4H-SiC, silicon vacancy adjacent to a chlorine substitutional on carbon (V_Si–Cl_C), on a hexagonal C lattice site and a quasi-cubic Si lattice site, total spin moment 1 μB in the 0 charge state and 0 μB in the -1 charge state by HISS (remark: this method missed its lab check) => (0/-) acceptor level above the valence band 2.30 eV, (0/-) acceptor level below the conduction band 1.38 eV
wurtzite BeO, gold in an interstitial position (Au_i) by DD-RSH-CAM (remark: a lower state may be missing; spin-orbit coupling matters here, and is left out; the carriers may be the host's own; less sure for a partly filled d or f shell; a charge may not be stable; the host's gap may be too wide; this method missed its lab check) => (4+/3+) transition level above the valence band 1.31 eV, (4+/3+) transition level below the conduction band 10.35 eV
rutile TiO2, fluorine substitutional on oxygen (F_O), M_tot = 0 μ_B at q = +1, M_tot = 1 μ_B at q = 0 by DD-r²SCAN (remark: depends on the cell's size) => (+/0) donor level above the valence band 3.16 eV, (+/0) donor level below the conduction band 0.31 eV
cubic Y2O3, iron substitutional on yttrium (Fe_Y), ground-state configuration in each charge state by DD-r²SCAN (remark: not checked against measurements) => (0/-) acceptor level above the valence band 4.22 eV, pressure derivative of the (0/-1) level position above the valence-band maximum 47 meV/GPa, rate of change with pressure of EC − ET for the (0/-1) level -18 meV/GPa